Crystal, Space group, System, Method, Remark, Result
F⁻-induced Ta–O bond scission in the Ta2O5 model cluster TaO(OH)2-OTaO(OH)2 in water, -, "+1 explicit H₂O, etchant 1 mol/L, metal coordinates the incoming group first", r2SCAN-D4/SMD//B3LYP-D4, "this method missed its lab check; includes the metal's uptake of water; the metal may hold too few waters; with so few waters the separated reactants lie too high, so the etchant seems too reactive; forms with a further bridge, which can be much lower, were left out", "Gibbs free energy of the reactant complex relative to the separated reactants at 25 °C -52.1 kJ mol⁻¹; Gibbs free energy change from the separated reactants to the bond-intact intermediate bearing a new non-water ligand on the metal center at 25 °C -106.7 kJ mol⁻¹; Gibbs energy at 25 °C of the second transition state, where the tantalum–oxygen bond breaks, referenced to infinitely separated reactants -62.9 kJ mol⁻¹; G(product complex) − G(separated reactants) at 25 °C -68.2 kJ mol⁻¹"
orthorhombic Hf0.5Zr0.5O2(100) on amorphous SiO2, -, Zr atom (bonded to 6 O at 1.99 to 2.47 Å; 2.3 Å from the defect's centre; 1.5 Å into the orthorhombic Hf0.5Zr0.5O2 from the interface) at an O vacancy (charge +2; 0.4 Å into the orthorhombic Hf0.5Zr0.5O2 from the interface) in a stack, PBEsol ΔSCF on HSE06 geometries, atoms' shifts narrowly missed their lab check; one small model of the interface; the alloy is an ordered stand-in, "Zr 3d BE shift vs. the same atom without the defect 0.52 eV; Zr 3d initial-state shift referenced to the same atom without the defect 0.56 eV; Zr 3d ΔBE, final-state part (with defect minus without, same atom) -0.04 eV"
Hf0.5Zr0.5O2/SiO2 gate stack on Si(001), -, Si atom (bonded to 3 O at 1.62 to 1.63 Å and 1 Si at 2.35 Å; 2.1 Å from the defect's centre; 0.8 Å into the amorphous SiO2 from the SiO2/Hf0.5Zr0.5O2 interface nearest the channel's lower face) at an O vacancy (charge 0; 0.8 Å into the amorphous SiO2 from the SiO2/Hf0.5Zr0.5O2 interface nearest the channel's lower face) in a stack, r2SCAN ΔSCF on HSE06 geometries, atoms' shifts narrowly missed their lab check; one small model of the interface; atoms move off their sites; the frozen core made Si's shifts 12% too large in test molecules, Si 2p BE shift vs. the same atom without the defect -1.42 eV
"amorphous multicomponent oxide with In, Ga and Zn cations in a mole ratio of 2:3:1", -, "Ga atom (with a share of the trapped electrons; neighbours O at 1.84, 1.88 and 1.89 Å; nearest metal In at 2.63 Å; 4.05 Å from the defect) at interstitial H (charge -1; as a hydroxyl; nearest metals Zn at 2.3 Å, Zn at 2.4 Å, Ga at 2.5 Å, Ga at 2.6 Å and Zn at 2.7 Å)", HSE06 on r2SCAN geometries, "such values missed their lab check; a learned potential made the glass; metals trap two of the electrons, and in HSE06 such forms are almost never as stable as charge +1", nuclear quadrupole coupling constant C_Q of ⁷¹Ga -17.4 MHz; asymmetry parameter η of the electric field gradient tensor 0.24
rutile SnO2, P4_2/mnm, "Pd atom occupying a Sn lattice site (Pd_Sn), charge -1, spin 1/2, about C2h symmetry, nucleus: Pd with 6 O at 2.03 to 2.19 Å, part of the defect and with the most spin", hybrid DFT (HSE06), "transition-metal guests' couplings missed their lab check; the orbital term is left out, and may be large", ¹⁰⁵Pd axial hyperfine constant b (with A∥ = a + 2b) -39.8 MHz
elementary step CO* → C* + O* on a CoAl(110) slab exposing both Al and Co and precovered with 6.6 CO/nm², -, A = 0.91 nm², harmonic transition-state theory on rev-vdW-DF2, "this method missed its lab check on clean surfaces' barriers; the layer rearranges into a higher form than its reference, and a lower one may exist; any barrier to entering the layer is left out", decadic logarithm of the reactive sticking coefficient at 300 °C in the absence of blocking by the layer -4.6
bare GaN(10-10) surface, -, "band of the antisymmetric Ga-N stretch of N bonded to three Ga and Hf (the 2nd highest in wavenumber of 3 such; 2 modes per cell) at the reacting site after the step Hf(NMe2)4 → Hf(NMe2)3* + NMe2*, simulation cell of 1.0 nm²", DFT (PBEsol), not checked against measurements; the product may have lower forms, IR intensity per cell with the field normal to the surface 6.0 km/mol
interstitial boron just below the molybdenum (100) surface, -, "most stable subsurface site at depths of 2.15 to 4.3 Å, 1.3 B per nm²", rev-vdW-DF2, -, "ν_min(B) (lowest of 3 modes, fixed host) 562 1/cm; B vibrational frequency (second highest of three modes, frozen lattice) 564 1/cm; frequency ν of the stiffest of the three localized B modes with the host held fixed 906 1/cm"
"amorphous multicomponent oxide with In, Ga and Zn cations in a mole ratio of 4:1:1", -, "O atom (neighbours Zn at 2.02 Å (which has 4 O), In at 2.08 Å (5 O), In at 2.09 Å (6 O); 2.38 Å from the defect) at interstitial H (charge -1; as H on metal; nearest metals In at 1.8 Å, Zn at 2.0 Å, In at 2.6 Å, Ga at 3.0 Å and Ga at 3.2 Å)", HSE06 ΔSCF on r2SCAN geometries, "not checked against measurements; a learned potential made the glass; usually not the lowest form at this charge; without the cell's charged background, about 0.2 eV higher per unit of positive charge", oxygen 1s core-level binding energy minus its mean value in the film without defects -0.78 eV
α-cristobalite SiO2(101) with 4.9 single silanols per nm², -, "band of the O-H stretch of weakly hydrogen-bonded OH bonded to Si (one mode per cell) at the reacting site before the step O-MoCl4* + SiH4 → O-MoHCl3* + SiH3Cl (earlier: MoCl5 binds at O-H and loses Cl as HCl), 1.6 nm² cell", rev-vdW-DF2, such values missed their lab check in r2SCAN+rVV10, harmonic frequency 3529 1/cm
reaction Al(N(CH3)2)F2* → Al(N(CH3)2)F* + F* on Al-terminated D023-ZrAl3(110), -, -, harmonic transition-state theory on RPBE//rev-vdW-DF2, -, "log10 of the forward rate constant in s⁻¹ at 200 °C 9.0; log10 of the forward rate constant in s⁻¹ at 300 °C 9.7; log10 of the forward rate constant in s⁻¹ at 400 °C 10.3; 300 °C reverse rate constant per site at unit coverages, log10(k/s⁻¹) 11.0; log10 of the reactive uptake coefficient per gas-surface collision at T = 300 °C 0.0"
c-In2O3, -, "N-vacancy pair (N_O–Va_O), overall spin moment 1 μB when the defect charge is +2, 0 μB when it is +1, metastable arrangement when it is +2", HSE06 + one-dimensional multiphonon theory, "one charge is never the lowest (negative U); the host also self-traps holes; the repulsion is overstated; such values missed their lab check badly, and real capture can be far faster", "σp (direct multiphonon, 300 K, q = +1) 2.2e-19 cm²; σp (direct multiphonon, 150 K, q = +1) 5.3e-21 cm²; σp (direct multiphonon, 450 K, q = +1) 1.1e-18 cm²; Cp (300 K, direct multiphonon capture, defect charge q = +1 before capture) 1.1e-12 cm³/s; activation energy of the hole capture cross section near 300 K for charge state +1 0.12 eV"
bare wurtzite ZnO(10-10), -, "reaction ZrCl4 → ZrCl3* + Cl* (dissociative adsorption), simulation cell of area 1.34 nm²", r2SCAN+rVV10, charges from the smooth valence density, net charge on the reacting Zn atom from Bader analysis of the transition state 1.23 e; net charge on the reacting O atom from Bader analysis of the transition state -1.25 e; net charge on the reacting Zr atom from Bader analysis of the transition state 2.46 e; net charge on the reacting Cl atom from Bader analysis of the transition state -0.63 e
HfZrO4, Pc, "Mg-H pair (Mg_Hf–H_i), total spin moment of 1 μB in the -2 charge state and 0 μB in the -3 charge state", HISS, one charge is never the lowest (negative U); the pair isn't bound at some charges; one vibration describes it poorly; from an extrapolated curve; such values missed their lab check, Huang–Rhys factor S for relaxation in charge state -3 from the geometry of charge state -2 75
manganese interstitial in amorphous InGaZnO4, -, mean of per-cell minimum-energy sites, DD-PBE0 on r2SCAN geometries, not checked against measurements; a learned potential made the glass, (3+/4+) transition level above the valence band 1.02 eV
gas-phase ligand exchange BH(CH3)2 + BH3 → BH2CH3 + BH2CH3, -, -, ωB97M-V//ωB97X-D3(BJ), not checked against measurements, ΔH of reaction at 298 K -0.6 kJ mol⁻¹; ΔGr at 1 bar and 100 °C -7.5 kJ mol⁻¹; ΔGr at 1 bar and 200 °C -9.5 kJ mol⁻¹; ΔGr at 1 bar and 300 °C -11.7 kJ mol⁻¹; ΔGr at 1 bar and 400 °C -13.8 kJ mol⁻¹